[r2SCAN+rVV10] amorphous InGaZnO4 with 6.9 OH per nm², band of the O-H stretch of hydrogen-bonded OH bonded to In and Zn (one mode per cell) at the reacting site before the step O-H* + O-SiH2(NHtBu)* → (O)2SiH2* + tBuNH2 (earlier: SiH2(NHtBu)2 binds at O-H and loses NHtBu as tBuNH2), 1.2 nm² cell (remark: one small patch, and a learned potential made the glass): avg. bond length (stretching bonds) = 0.970 Å, bond-parallel Cartesian force constant k_∥ between the two bonded atoms = 46.3 eV/Å², HB length (H...O) = 2.07 Å
[DFT-PBEsol] AlN(10-10), with one OH on each top Al and one H on each top N, band of the antisymmetric C-H stretch of CH3 bonded to Si (6 modes per cell) at the reacting site after the step O-H* + SiMe3(NMe2) → O-SiMe3* + HNMe2, 0.9 nm² cell (remark: the product may have lower forms): avg. bond length (stretching bonds) = 1.104 Å
[rev-vdW-DF2] α-cristobalite SiO2(101) with 4.9 single silanols per nm², band of the antisymmetric W-F stretch of F bonded to W (the lower in wavenumber of 2 such; one mode per cell) at the reacting site after the step O-SiMe3* + WF6 → O-WF5* + SiMe3F (earlier: SiMe3(NMe2) binds at O-H and loses NMe2 as HNMe2), 1.6 nm² cell (remark: the product may have lower forms): avg. bond length (stretching bonds) = 1.889 Å
[DFT-PBEsol] hydroxyl-terminated α-Al2O3(0001) (15.3 μ-OH/nm²), band of the O-H stretch of OH bonded to two Al (the higher in wavenumber of 2 such; 3 modes per cell) at the reacting site before the step O-H* + Si(nPr)Cl3 → O-Si(nPr)Cl2* + HCl, 1.4 nm² surface cell: avg. bond length (stretching bonds) = 0.968 Å
[DFT-PBEsol] (2×1)-reconstructed Si(100) surface with each dimer atom capped by a single H, band of the Si-C stretch of CH bonded to two C and Si (mixed with the motion of the slab's own bonds; one mode per cell) at the reacting site after the step Si-H* + CoCp2 → Si-C5H5* + CoH(C5H5), 1.2 nm² surface cell (remark: the product may have lower forms): avg. bond length (stretching bonds) = 1.936 Å
[rev-vdW-DF2] hydroxylated (001) face of monoclinic-phase HfO2 with bridge-bonded OH at an areal density of 7.6 nm⁻², band of the Hf-Cl stretch of Cl bonded to Hf (mixed with the Hf-O stretch of OH bonded to two Hf; one mode per cell) at the reacting site before the step O-H* + (O)2HfCl2* → (O)3HfCl* + HCl (earlier: HfCl4 binds at O-H and loses Cl as HCl, then the grafted group loses Cl as HCl to another O-H; one surface proton had also moved), 1.1 nm² surface cell: avg. bond length (stretching bonds) = 2.367 Å
[rev-vdW-DF2] (2×1)-reconstructed Ge(100) surface with each dimer atom capped by a single H, band of the C-C stretch of CH3 bonded to C (mixed with the rock of CH3 bonded to C; one mode per cell) at the reacting site after the step Ge-H* + Hf(NEtMe)4 → Ge-NEtMe* + HfH(NEtMe)3, 1.3 nm² surface cell (remark: the product may have lower forms): avg. bond length (stretching bonds) = 1.527 Å
[r2SCAN+rVV10] ruthenium(0001) carrying a quarter monolayer of oxygen in hcp hollows, (2×2), band of the C-H stretch of CH bonded to two C and two Ru (one mode per cell) at the reacting site after the step RuCp2 → C10H9Ru* + H* (RuCp2 dissociates at a C-H bond of a ring), 1.0 nm² surface cell (remark: the product may have lower forms): avg. bond length (stretching bonds) = 1.092 Å, bond-parallel Cartesian force constant k_∥ between the two bonded atoms = 30.3 eV/Å²
[rev-vdW-DF2] β-Si3N4(0001) with surface densities of 6.0 nm⁻² for NH2 and 6.0 nm⁻² for NH, band of the Si-N stretch of NH2 bonded to Si (mixed with the motion of the slab's own bonds; one mode per cell) at the reacting site before the step N-H* + B2H6 → N-B2H5* + H2, 1.5 nm² surface cell: avg. bond length (stretching bonds) = 1.741 Å
[rev-vdW-DF2] bare (110)-oriented Mo, band of the C-C stretch of CH bonded to two C and Mo (mixed with the bend of CH bonded to two C and Mo; bend of CH bonded to two C and two Mo; the 2nd highest in wavenumber of 3 such; 2 modes per cell) at the reacting site after the step aniline → NHPh* + H* (aniline dissociates at a bond to H), 1.1 nm² surface cell (remark: the product may have lower forms): avg. bond length (stretching bonds) = 1.449 Å
[rev-vdW-DF2] zinc-blende ZnS(110), with one H2S for each top Zn, a third of them split into SH and H, band of the antisymmetric Hf-Cl stretch of Cl bonded to Hf (one mode per cell) at the reacting site after the step S-H* + HfCl4 → S-HfCl3* + HCl, 1.2 nm² cell (remark: the product may have lower forms): avg. bond length (stretching bonds) = 2.356 Å